Calculated properties

Task: estimate the DFT (r2SCAN) result for cubic HfZrTa₄ (space group F4̄3m).
Answer: net spin moment 0.3 μB per atom

Q: What does DFT (r2SCAN) give for tetragonal Nb₆FeNi (space group I4/mmm)?
A: The net spin moment is 0.0 μB per atom.

Q: What does DFT (r2SCAN) give for tetragonal Y₂CrZnAs₂O₂ (space group P4̄m2)?
A: The net spin moment is 0.5 μB per atom.

Task: estimate the r²SCAN+U result for NaCr(CO3)2 (space group R-3).
Answer: net spin moment 0.3 μB per atom

Q: What does r²SCAN+U+rVV10 give for triclinic MnMo₂Cl₁₀ (space group P1̄)?
A: The net spin moment is 0.1 μB per atom.

Q: What does DFT (r2SCAN) give for orthorhombic VCuZn (space group Cmme)?
A: The net spin moment is 0.0 μB per atom.

Task: estimate the r²SCAN+U result for monoclinic CoMnAsO₆ (space group C2/c).
Answer: net spin moment 0.0 μB per atom

Q: What does DFT (r2SCAN) give for orthorhombic RaAmTa₂O₇ (space group Immm)?
A: The net spin moment is 0.0 μB per atom.

Task: estimate the r²SCAN+rVV10 result for AcPuSe2 (space group R-3m).
Answer: net spin moment 1.4 μB per atom

Task: estimate the r²SCAN+U result for monoclinic Rb₂CaNpO₄ (space group P2/m).
Answer: net spin moment 0.4 μB per atom

Task: estimate the r²SCAN+U result for monoclinic KGaPu₂Cl₈ (space group P2/m).
Answer: net spin moment 0.0 μB per atom

Q: What does DFT (r2SCAN) give for monoclinic Cs₂K₃IrO₆ (space group C2/m)?
A: The net spin moment is 0.0 μB per atom.